[HSE03+SOC] Zr3SSeTe4 (P3m1, trigonal), -2% biaxial strain in the (0001) plane: theoretical electronic band gap = 0.00 eV
[MACE-MPA-0 (machine-learned potential)] antiperovskite Mn3PtN (Pm-3m), on the lattice of Mn3CuN (remark: without LO-TO splitting): highest-frequency Γ mode without LO–TO splitting = 636 1/cm
[HSE06+D3] WS3 (P4/ncc, tetragonal): length of lattice vector a = 5.748 Å, lattice constant c = 11.73 Å, D_calc = 4.800 g/cm3, nearest-neighbor distance averaged over all atoms = 2.143 Å, avg. distance from W to its 5 NNs = 2.281 Å
[GW (G₀W₀@HSE06)] RbBa2TaO5 (Immm, orthorhombic), -0.8% biaxial strain in the (010) plane: theoretical electronic band gap = 5.17 eV
[rev-vdW-DF2] InYO2 (P6_3/mmc, hexagonal), on the lattice of InBiO2: average DOS within approximately ±0.2 eV of the Fermi level = 0.190 states/eV per atom
[PBEsol+SOC] CaEu3Sn8 (P-3m1, trigonal): theoretical electronic band gap = 0.00 eV
[DFT (r2SCAN)] ZrPtPb (F-43m, cubic): theoretical electronic band gap = 0.96 eV
[DFT (r2SCAN)] La2Y2PSbBi2 (P2/m), +2.4% biaxial strain in the (100) plane, other dimensions held: lowest zone-center optical phonon frequency (negative if imaginary) = 52.90 1/cm
[optB88-vdW] RbGeSbBr6 (P312, trigonal) (remark: doubtful: it relaxed to a cell whose proportions differ from the given one's by over 8%): ΔHf = -1.16 eV per atom
[hybrid DFT (HSE06)] irarsite (IrAsS) (P2_13, cubic): theoretical direct gap Eg,dir = 3.053 eV
[DFT (r2SCAN)] InS (Pnnm, orthorhombic), -1.5% biaxial strain in the (010) plane: strain-induced change in total energy = 2.095 meV per atom, direction-averaged in-plane stress σip (positive for tension) = -0.926 GPa
[DFT (r2SCAN)] SrZn2F6 (P-31m, trigonal), +2% uniaxial strain along [1-100]: length of lattice vector a = 5.377 Å, lattice constant c = 5.174 Å, D_calc = 4.324 g/cm3, nearest-neighbor distance averaged over all atoms = 2.071 Å, shortest F nearest-neighbour distance = 2.020 Å, longest F bond length in the first coordination shell = 2.039 Å
[PBEsol+D3(BJ)] Li2MgCl2Br2 (Cmmm, orthorhombic) (remark: doubtful): direction-averaged hole mass mh (harmonic mean) = 0.768 mₑ
[DFT (PBEsol)] FeIn3 (P4_2/mnm, tetragonal), on the lattice of RuIn3: average DOS within approximately ±0.4 eV of the Fermi level = 0.640 states/eV per atom, spin polarization near the Fermi level = -25.44 %, highest spin magnetic moment among all atomic sites = 1.273 Bohr magnetons
[DFT (LDA)] ordered LaW2Si0.5Ge1.5C (I4mm, tetragonal), +1.6% uniaxial strain along [110], other dimensions held: average DOS within approximately ±0.4 eV of the Fermi level = 0.482 states/eV per atom
[HISS+SOC] ZnSnSbBi (R3m): theoretical electronic band gap = 0.00 eV